Calculated properties

LiTaNb2N4 (Pnnm, #58), (100) surface / r2SCAN meta-GGA / surface energy per unit area: 2.36 J m-2